DFT results

| formula | system | functional | remark | peak cross-section of the O K-edge absorption (1st of 2 peaks) [Mb] | peak cross-section of the O K-edge absorption (2nd of 2 peaks) [Mb] |
|---|---|---|---|---|---|
| In-Ga-O in the amorphous phase (In:Ga at. ratio 1:1) | O atom (neighbours Ga at 1.84 Å (which has 4 O), In at 2.08 Å (6 O), In at 2.10 Å (5 O); 2.47 Å from the defect) at an O vacancy (charge 0; the missing O was bonded to 3 In and 1 Ga; nearest metals Ga at 1.7 Å, In at 2.0 Å, In at 2.5 Å, In at 2.7 Å and In at 3.2 Å), 1 eV broadening, energy scale calibrated to ZnO's measured peak | r2SCAN with half a core hole | not checked against measurements; a learned potential made the glass; it may ionize in a larger cell | 0.85 | 1.24 |